DFT results

When Cl4F2In2U (space group No. 12) is calculated with r2SCAN+rVV10, the shortest U–F bond length is 2.09 Å, the shortest U–Cl bond length is 2.67 Å and the shortest In–F bond length is 2.68 Å.

When As2BaCu6 (space group No. 123) is calculated with r2SCAN, the ⟨V_Bader⟩(Ba) is 26.3 Å3, the ⟨V_Bader⟩(Cu) is 12.8 Å3 and the ⟨V_Bader⟩(As) is 24.4 Å3.

When Zr2Co2Zn3 (space group C2/m) is calculated with r2SCAN, the shortest Co–Co bond length is 2.21 Å, the shortest Co–Zn bond length is 2.41 Å and the shortest Zr–Co bond length is 2.60 Å.

We ran r2SCAN+rVV10 on C28H36N2O4S2 (space group P-1) and found that its ΔE(VB1–VB2) is 0.74 eV.

We ran r2SCAN+rVV10 on Rb3PCl6 (space group P21/c) and found that its shortest P–Cl bond length is 2.42 Å and its shortest Rb–Cl bond length is 3.12 Å.

When LaN3NbZr (space group No. 11) is calculated with r2SCAN, the E_form is -1.61 eV/atom.

We ran r2SCAN+rVV10 on Cu2K2Te4U (space group No. 12) and found that its ⟨V_Bader⟩(K) is 22.1 Å3, its ⟨V_Bader⟩(Cu) is 15.9 Å3, its ⟨V_Bader⟩(U) is 22.3 Å3 and its ⟨V_Bader⟩(Te) is 42.3 Å3.

When GePuRbSe3 (space group No. 11) is calculated with r2SCAN+rVV10, the EFG Vzz (Rb) is -2.69 ×10²¹ V/m², the electric field gradient asymmetry η at the rubidium nucleus is 0.36, the magnitude of CQ(Rb) is 8.68 MHz, the max. NQR freq. (Rb) is 4.43 MHz, the EFG Vzz (Ge) is -8.32 ×10²¹ V/m² and the electric field gradient asymmetry η at the germanium nucleus is 0.32.